Rh2SrSiP (space group #107) was studied in r²SCAN (remark: metallic, and in good metals electrons carry most of the heat), where its ratio of bulk to shear moduli (K/G) equals 1.27, its longitudinal wave velocity equals 4.80 km/s, its shear-wave speed c_s equals 2.98 km/s, its average acoustic velocity equals 3.28 km/s, its Debye temperature equals 376 K and its minimal lattice thermal conductivity (k_min) equals 0.89 W m-1 K-1.
ScHfPt4Al2 (space group P-6m2) was studied in r²SCAN (remark: metallic, and in good metals electrons carry most of the heat), where its ratio of bulk to shear moduli (K/G) equals 2.89, its longitudinal wave velocity equals 4.50 km/s, its shear-wave speed c_s equals 2.19 km/s, its average acoustic velocity equals 2.46 km/s, its Debye temperature equals 285 K and its minimal lattice thermal conductivity (k_min) equals 0.75 W m-1 K-1.
Within r²SCAN, Rh2MnGa (space group Fm-3m) (remark: metallic, and in good metals electrons carry most of the heat) is found to have a ratio of bulk to shear moduli (K/G) of 2.38, a longitudinal wave velocity of 5.56 km/s, a shear-wave speed c_s of 2.89 km/s, an average acoustic velocity of 3.23 km/s, a Debye temperature of 402 K and a minimal lattice thermal conductivity (k_min) of 1.1 W m-1 K-1.
Within r²SCAN, scheelite-type neodymium(III) arsenate is found to have a ratio of bulk to shear moduli (K/G) of 2.32, a longitudinal wave velocity of 6.17 km/s, a shear-wave speed c_s of 3.23 km/s, an average acoustic velocity of 3.61 km/s, a Debye temperature of 461 K and a minimal lattice thermal conductivity (k_min) of 1.3 W m-1 K-1.
Cu2YLaO2S2 (space group #99) was studied in r²SCAN, where its ratio of bulk to shear moduli (K/G) equals 2.58, its longitudinal wave velocity equals 4.93 km/s, its shear-wave speed c_s equals 2.49 km/s, its average acoustic velocity equals 2.79 km/s, its Debye temperature equals 330 K and its minimal lattice thermal conductivity (k_min) equals 0.87 W m-1 K-1.
Within r²SCAN, intermetallic ScMnNi (space group #74) (remark: metallic, and in good metals electrons carry most of the heat) is found to have a ratio of bulk to shear moduli (K/G) of 1.69, a longitudinal wave velocity of 5.82 km/s, a shear-wave speed c_s of 3.34 km/s, an average acoustic velocity of 3.71 km/s, a Debye temperature of 448 K and a minimal lattice thermal conductivity (k_min) of 1.1 W m-1 K-1.
Within r²SCAN, Sr3Sc2Se6O18 (space group #167) is found to have a ratio of bulk to shear moduli (K/G) of 1.86, a longitudinal wave velocity of 4.53 km/s, a shear-wave speed c_s of 2.53 km/s, an average acoustic velocity of 2.82 km/s, a Debye temperature of 334 K and a minimal lattice thermal conductivity (k_min) of 0.84 W m-1 K-1.
Within r²SCAN, Rb2U3O14Te2 (space group #2) is found to have a ratio of bulk to shear moduli (K/G) of 1.55, a longitudinal wave velocity of 3.03 km/s, a shear-wave speed c_s of 1.78 km/s, an average acoustic velocity of 1.98 km/s, a Debye temperature of 224 K and a minimal lattice thermal conductivity (k_min) of 0.53 W m-1 K-1.